Computed values

PBEsol run on Mo4Ta3, (001) slab, roughly 11 Å in thickness, corresponding to a {100} face of the cubic parent finished: average DOS within approximately ±0.2 eV of the Fermi level = 1.561 states/eV per atom
r2SCAN run on CuGe (P63/mmc), neutral Cu vacancy, 32-atom cell finished: mean radial shift ⟨Δr⟩ of the defect's first neighbours (negative if inward) = -0.091 Å, largest host-atom relaxation distance = 0.099 Å
r2SCAN run on SnPd2 (Pnma, orthorhombic), (010)-oriented surface, d_slab = 4.3 Å finished: surface energy = 1.22 J/m^2
r2SCAN run on Y2CaO4 (Cmcm, orthorhombic) finished: ΔH_f = -3.67 eV per atom
vdW-DF3-opt2 run on Al2Cu4TiSc (Fddd, orthorhombic) finished: average DOS within approximately ±0.4 eV of the Fermi level = 0.338 states/eV per atom
LDA run on φ-In2Ag (I4/mcm, tetragonal), Hf substituting for Ag (Hf_Ag), 1 out of 8 finished: average DOS within approximately ±0.4 eV of the Fermi level = 0.449 states/eV per atom
mTASK run on Ni3PdSr2As4 (P-4m2, tetragonal) finished: average DOS within approximately ±0.4 eV of the Fermi level = 0.541 states/eV per atom
rev-vdW-DF2 run on MoTaS4 (P-6m2, hexagonal), neutral antisite Ta on the Mo sublattice (Ta_Mo), supercell size: 24 atoms finished: average DOS within approximately ±0.4 eV of the Fermi level = 0.489 states/eV per atom
rMS-RPBEl run on Mo3Nb2 (R-3m, rhombohedral) finished: average DOS within approximately ±0.2 eV of the Fermi level = 0.557 states/eV per atom
HSE03 run on WTa10 (C2/m, monoclinic) finished: average DOS within approximately ±0.4 eV of the Fermi level = 1.054 states/eV per atom
OFR2 run on 1T-ZrTe2 (P-3m1), Sn substituting for Zr, 1 in 9 (remark: doubtful: it includes the strain energy of another functional's geometry) finished: substitution energy = 3.04 eV
r2SCAN+rVV10 run on YGaI4 (C2/m), neutral I vacancy (next to 2 Ga and 1 Y), 36-atom cell (remark: doubtful) finished: total magnetization of the cell = 1 Bohr magnetons
HSE03 run on Cu3NiSr2Si2 (P3m1, trigonal), (11-20)-oriented surface, d_slab = 8.1 Å finished: calculated electronic band gap = 0.00 eV
HSE06 run on WZrMn2O8 (Cmmm, orthorhombic), (010)-oriented surface, d_slab = 10.5 Å (remark: not the ground state) finished: ionization potential = 7.54 eV
HSE06 run on BaScAuTe3 (P21/m), (110) surface, 11.5 Å film finished: calculated lowest direct band-gap energy E_dir = 1.617 eV
PBEsol run on ScGe3 (Cmcm, orthorhombic), (001)-oriented surface, d_slab = 9.5 Å finished: average DOS within approximately ±0.2 eV of the Fermi level = 0.485 states/eV per atom